DFT results

* ordered Rb0.5Li0.5YSe2 (space group Cmcm, no. 63): r²SCAN+rVV10 ΔE_f -1.99 eV/atom
* Ag5F (space group Cmmm): r2SCAN meta-GGA ΔE_f -0.34 eV/atom
* Sr2HgNpS5 (space group Cmc21, no. 36): r²SCAN+rVV10 ΔE_f -1.77 eV/atom
* NiSbO2 (space group R-3m): r²SCAN+U ΔE_f -0.98 eV/atom
* K4HgF6 (space group R-3c, no. 167): r2SCAN meta-GGA ΔE_f -2.59 eV/atom
* Ca2Ag3AuGa4 (space group P-4m2, no. 115): r2SCAN meta-GGA ΔE_f -0.36 eV/atom
* CsNaH2 (space group P4/nmm): r2SCAN meta-GGA ΔE_f -0.27 eV/atom
* Sr2CuAu3Sn4 (space group P-4m2): r2SCAN meta-GGA ΔE_f -0.53 eV/atom
* RbCaBrCl2 (space group P4mm): r²SCAN+rVV10 ΔE_f -2.48 eV/atom
* Hf2Mo4Ga3C3 (space group C2/c, no. 15): r2SCAN meta-GGA ΔE_f -0.43 eV/atom
* C16H12BrFO2S (space group P-1, no. 2): r²SCAN+rVV10 ΔE_f -0.14 eV/atom
* La2AgAu3In4 (space group P-4m2, no. 115): r2SCAN meta-GGA ΔE_f -0.62 eV/atom